Within SevenNet-0 (machine-learned potential), SrCd2F6 in P-31m is found to have a formation energy of -2.7 eV/atom.
Within r2SCAN+rVV10, SrNiSn2Si in I4mm is found to have a density of states within about 0.2 eV of the Fermi level of 0.293 states/eV per atom.